When C_{O}-Fe_{Ga} in monoclinic Ga2O3 (charge +3, spin 2, on the Ga site with 6 O at a mean 2.00 Å and the O site with 3 Ga at a mean 1.87 Å, about Cs symmetry, nucleus: O with 1 C at 1.29 Å and 1 Ga at 1.96 Å, 2.71 Å from the atom with the most spin, mean of 2 alike) is calculated with PBEsol on HSE06 geometries, the ¹⁷O A_iso is -3.62 MHz, the ¹⁷O dipolar hyperfine coupling T (A∥ = a_iso + 2T) is -1.46 MHz and the ∫(ρ↑ − ρ↓) dV over the atom's Voronoi cell is 0.030 electrons.
When Ca on Hf's site next to W on Hf's site in monoclinic HfO2 in P21/c (charge -1, spin 1/2, about C1 symmetry, nucleus: O with 1 W at 1.94 Å and 2 Hf at 2.14 to 2.16 Å, 1.94 Å from the atom with the most spin) is calculated with r2SCAN on HSE06 geometries (remark: in a test radical the isotropic part was over 25% off the all-electron value), the ¹⁷O A_iso is -0.41 MHz and the ¹⁷O dipolar hyperfine coupling T (A∥ = a_iso + 2T) is -4.95 MHz.
When Y_{Al}-O_{i} in α-Al2O3 (charge +1, spin 1/2, about C1 symmetry, nucleus: O with 1 O at 1.32 Å, 1 Al at 1.79 Å and 1 Y at 2.45 Å, part of the defect and with the most spin) is calculated with PBEsol on HSE06 geometries, the ¹⁷O A_iso is -16.2 MHz, the ¹⁷O dipolar hyperfine coupling T (A∥ = a_iso + 2T) is -72.5 MHz, the e²qQ/h for ¹⁷O is 13.3 MHz and the ∫(ρ↑ − ρ↓) dV over the atom's Voronoi cell is 0.401 electrons.
When Sr on Zr's site next to a vacancy of O in monoclinic ZrO2 in P21/c (charge -1, spin 1/2, on the O site with 3 Zr at a mean 2.09 Å, about C1 symmetry, nucleus: O with 4 Zr at 2.10 to 2.28 Å, 5.54 Å from the atom with the most spin) is calculated with PBEsol on HSE06 geometries, the ¹⁷O A_iso is -7.27 MHz, the ¹⁷O dipolar hyperfine coupling T (A∥ = a_iso + 2T) is -1.54 MHz, the e²qQ/h for ¹⁷O is -0.73 MHz and the ∫(ρ↑ − ρ↓) dV over the atom's Voronoi cell is 0.011 electrons.
When Mg_{Hf}-Sr_{Hf} in ordered Hf0.5Zr0.5O2 in Pc, monoclinic (polar orthorhombic phase, Hf and Zr in alternate (001) planes, charge -1, spin 1/2, about C1 symmetry, nucleus: O with 2 Zr at 2.11 to 2.22 Å, 1 Hf at 2.18 Å, 1 Mg at 2.24 Å and 1 O at 2.40 Å, 3.14 Å from the atom with the most spin) is calculated with DD-PBE0 on HSE06 geometries (remark: this charge is never the stable one), the ¹⁷O A_iso is -16.9 MHz, the ¹⁷O dipolar hyperfine coupling T (A∥ = a_iso + 2T) is -12.2 MHz and the ∫(ρ↑ − ρ↓) dV over the atom's Voronoi cell is 0.071 electrons.